DFT results

MgScZrIr (110) surface (F-43m, #216), 14.1-Å-thick slab by r2SCAN+D3(BJ)-ATM (remark: doubtful: the cells may differ in a second way, such as a distortion that only some of them made, so their differences needn't come from the stated change) => surface energy 1.22 J m⁻²
Ba2F5 (Ibam, #72), Cl replacing F (ClF) (site 2 of 3), 10% Cl-doped by optB88-vdW => DOS within ~0.4 eV of EF 0.501 states/eV per atom
MgCdHg4Zn2Te8 (Cm, #8) by HSE06 hybrid DFT (remark: doubtful: it includes the strain energy of another functional's geometry) => E_mix (ref. CdHg2ZnTe4 and MgHg2ZnTe4, both P3m1) -0.021 meV per atom
Ba2RuRhGe2 (P-4m2), Pt substituting for Rh, 1 in 4 by WC (remark: doubtful: it includes the strain energy of another functional's geometry) => ΔE_sub -0.11 eV